Computed values

Compound; Space group; Functional; Remark; log-log slope of magnetic moment versus volume; B [GPa]
Mn8ScTa3; Cm; r2SCAN; -; 1.97; 93.3
Fe8TaTi3; R3m; r2SCAN; -; 1.30; 159
CdNi4Pr; F-43m; r2SCAN; 4f moments left out; 2.05; 133
PtSn2Y6; P-62m; r2SCAN; -; -0.12; 66.1
Al2FeY; Cmcm; r2SCAN; -; 0.91; 85.0
Ge3Li2Tm3; Cmcm; r2SCAN; 4f moments left out; -0.47; 62.7
Mn2Pt9Rh; P4/mmm; r2SCAN; -; 0.58; 237
CMn2Si2Sr2; C2/m; r2SCAN; -; 0.78; 63.7
VTe5; Cmcm; r²SCAN+rVV10; -; 0.76; 21.8
VMnAs2; Pnnm; r2SCAN; -; 1.21; 78.0
MgNi11; C2/m; r2SCAN; -; 0.94; 191
CoFeV6; P4/mmm; r2SCAN; -; 5.39; 162